First-principles data

Calculations on tetragonal P42/nmc HfO₂ with Sn substituting 25% of the cations (no applied stress, one SQS realization with cell contents Hf₂₄Sn₈O₆₄) with LDA (remark: the same calculation in r2SCAN+rVV10 missed its lab check; the tetragonal cell is distorted, and is tetragonal only on average) yield an energy relative to the polar Pca21 phase of 40.4 meV per formula unit.
Calculations on S at a vacancy trap site in Rh [Fm-3m] (vacancies in thermal equilibrium, H₂S and H₂ partial pressures of 1 bar each, neglecting compound formation) with r2SCAN+rVV10 on rescaled r2SCAN geometries (remark: not checked against measurements) yield a log10 of the solubility in S atoms per host atom (100 °C) of -15.0, a log10 of the solubility in S atoms per host atom (400 °C) of -8.8 and a log10 of the solubility in S atoms per host atom (800 °C) of -5.8.
Calculations on the reaction [Hf(OH)₄(H₂O)₂] + C₂H₅NO₂ ⇌ [Hf(C₂H₅NO₂)(OH)₄(H₂O)] + H₂O in aqueous solution (ligand, in any protonation state: glycinate) with PBE0-D3(BJ)/SMD//B3LYP-D4 with no outer waters (remark: not checked against measurements, and ωB97M-V/SMD's mean absolute error on binding constants is 8.1 log units) yield a log10 of the equilibrium constant at 25 °C of 4.2.
Calculations on the dissociative attachment of a free electron to SeS₂ (gas phase, products SeS⁻ and S) with CCSD(T)//ωB97X-D3(BJ) (remark: not checked against measurements) yield a thermochemical threshold energy at 0 K of 0.50 eV.
With r²SCAN, we obtain for carbon on the silicon site complexed with the hydrogen interstitial in β-Si₃N₄ (total magnetization (μB): 0 for q = -1, 1 for q = -2) (remark: it has rearranged away from the named sites; one charge is never the lowest (negative U); from an extrapolated curve; such values missed their lab check) a relaxation energy (charge -2, from the geometry of charge -1) of 2.13 eV.
With r2SCAN-D4//ωB97X-D3(BJ), we obtain for electron-impact ion-pair formation from gas-phase CF₃CN giving CF₂CN⁺ and F⁻ (parent molecule: trifluoroacetonitrile) (remark: not checked against measurements) a thermochemical threshold energy at 0 K of 11.08 eV.
With DD-PBE0, we obtain for substitutional N on the O site in amorphous In-Ga-O (In:Ga = 1:2) (O site originally coordinated by Ga (1.83 Å) and two In (2.06 and 2.15 Å)) (remark: a learned potential made the glass; not checked against measurements, and a related check on crystals missed; a single hole may be bound too weakly; one site in one model) a transition level below conduction band (+1/0) of 0.86 eV, a transition level below conduction band (0/-1) of 1.91 eV, a transition level above valence band (+1/0) of 3.06 eV and a transition level above valence band (0/-1) of 2.01 eV.
With r²SCAN, we obtain for an In atom (bonded to 5 O; 3.87 Å from the defect) at an O vacancy holding one H (charge -1; as H on metal; the missing O was bonded to 2 In and 2 Zn; nearest metals Zn at 1.8 Å, In at 2.0 Å, In at 2.3 Å, Zn at 2.4 Å and Zn at 3.3 Å) in non-crystalline In-Zn oxide of metal composition In:Zn = 1:3 (remark: not checked against measurements; a learned potential made the glass; it may ionize in a larger cell; metals trap two of the electrons, and in HSE06 such forms are almost never as stable as charge +1; without the cell's charged background, about 0.2 eV higher per unit of positive charge; with the core hole its sign may differ) an initial-state In 1s binding-energy shift (relative to its element's mean in the defect-free film) of -0.19 eV and an initial-state In 1s binding-energy shift (relative to the same atom without the defect) of -0.05 eV.
With LAK on r2SCAN geometries, we obtain for an In atom (with a share of the trapped electrons; neighbours O at 2.05, 2.19 and 2.21 Å; nearest metal Zn at 2.64 Å; 4.04 Å from the defect) at interstitial H (charge -1; as a hydroxyl; nearest metals Zn at 2.4 Å, Zn at 2.6 Å, Zn at 2.7 Å, Zn at 2.7 Å and Zn at 2.9 Å) in non-crystalline In-Zn oxide of metal composition In:Zn = 1:1 (remark: such values missed their lab check, which had only other elements; a learned potential made the glass; it may ionize in a larger cell; metals trap two of the electrons, and in HSE06 such forms are almost never as stable as charge +1; includes a lasting rearrangement of the glass) a quadrupole coupling C_Q of ¹¹⁵In of -438 MHz and a field-gradient asymmetry η of 0.46.
Calculations on a Zn atom (bonded to 5 O; 3.97 Å from the defect) at interstitial H (charge +1; as a hydroxyl; nearest metals Ga at 2.5 Å, Zn at 2.5 Å, Zn at 2.6 Å, Zn at 2.7 Å and In at 2.8 Å) in amorphous In-Ga-Zn oxide (In:Ga:Zn = 1:1:4) with LAK on r2SCAN geometries (remark: such values missed their lab check; a learned potential made the glass) yield a quadrupole coupling C_Q of ⁶⁷Zn of -7.9 MHz.
With HSE06 + transition-state theory with a kT/h prefactor, we obtain for a regular Hf-O bond near the interface of HfO2 on Si(001) (1.7 Å into the amorphous HfO2 from interface 1, the upper (001) face of Si against HfO2, total charge 0, reaction: among the atoms of Hf-O + H2, a step that breaks Si-O and H-H and forms Si-H, O-Hf and O-H) (remark: one path at one site in one model; a more direct path may be much lower; an end point may not be fully relaxed; more than one step, with one saddle converged; not checked against measurements) a log10 of the zero-point-corrected reverse rate per second (at 125 °C) of 0.0 and a log10 of the zero-point-corrected reverse rate per second (at 400 °C) of 5.5.
Calculations on the reaction IrCl3* + Si* → IrCl2* + SiCl* on Si-terminated IrSi(011) (axes b < a < c) with harmonic transition-state theory on RPBE//rev-vdW-DF2 (remark: a bond is so stretched that an adsorbate may be little more than its pieces; the surface itself rearranges; a lower path, on which other bonds change too, may exist; the path may not begin at the reactant's pose) yield a log10 of the forward rate constant in s⁻¹ (200 °C, per site at unit coverages) of 11.7, a log10 of the forward rate constant in s⁻¹ (300 °C, per site at unit coverages) of 11.9 and a log10 of the forward rate constant in s⁻¹ (400 °C, per site at unit coverages) of 12.1.